Simulation summary

With HSE06, we obtain for a (100)-oriented surface of Mg₂Cd₃Se₂Te₃ in #44 (thickness t = 8.9 Å) a mean nearest-neighbour (NN) spacing of 2.666 Å, a slab thickness between the outermost nuclei of 7.748 Å and a shortest nearest-neighbor distance of 2.545 Å.

Calculations on the (100) surface of InAl4N5 in I-4 (14.2 Å film) with HSE06 yield a mean nearest-neighbour (NN) spacing of 1.885 Å, a slab thickness between the outermost nuclei of 13.63 Å and a shortest nearest-neighbor distance of 1.813 Å.

Calculations on a (010)-oriented surface of ScBi₂S₄Cl in #12 (thickness t = 7.8 Å) with HSE06 yield a mean nearest-neighbour (NN) spacing of 2.514 Å, a slab thickness between the outermost nuclei of 7.144 Å and a shortest nearest-neighbor distance of 2.399 Å.

With GGA-PBEsol, we obtain for a (100)-oriented surface of Pt₂Ni₅ in #12 (thickness t = 4.0 Å) a mean nearest-neighbour (NN) spacing of 2.415 Å, a slab thickness between the outermost nuclei of 3.140 Å and a shortest nearest-neighbor distance of 2.329 Å.

With r²SCAN, we obtain for the (010) surface of LuBiO4 in P2/c (10.8 Å film) a mean nearest-neighbour (NN) spacing of 2.068 Å, a slab thickness between the outermost nuclei of 10.45 Å and a shortest nearest-neighbor distance of 2.002 Å.

Calculations on a (110)-oriented surface of Nb₃W₄Mo in #99 (thickness t = 9.0 Å) with r²SCAN yield a mean nearest-neighbour (NN) spacing of 2.697 Å, a slab thickness between the outermost nuclei of 6.911 Å and a shortest nearest-neighbor distance of 2.633 Å.

Calculations on the (100) surface of TlCu3S2 in C2/m (13.3 Å film) with r²SCAN yield a mean nearest-neighbour (NN) spacing of 2.427 Å, a slab thickness between the outermost nuclei of 11.80 Å and a shortest nearest-neighbor distance of 2.190 Å.

Calculations on a (100)-oriented surface of La₅IrGa₂ in #55 (thickness t = 19.8 Å) with r²SCAN yield a mean nearest-neighbour (NN) spacing of 2.971 Å, a slab thickness between the outermost nuclei of 19.08 Å and a shortest nearest-neighbor distance of 2.663 Å.